Calculated properties

The reaction MoOCl4 → MoOCl3* + Cl* on clean copper (111) surface (0.88 nm² supercell, gas pressure 10 Pa) was studied in transition-state theory on rev-vdW-DF2//r2SCAN+rVV10 (remark: this method missed its lab check on sticking probabilities), where its Arrhenius activation energy of the reaction from the adsorbed state (250 °C) equals 0.34 eV, its log10 of the rate constant of the reaction from the adsorbed state in s⁻¹ (250 °C) equals 9.6, its log10 of the reverse rate constant in s⁻¹ (250 °C) equals 8.8 and its log10 of the forward rate per site in s⁻¹, ignoring the reverse reaction (250 °C) equals 4.2.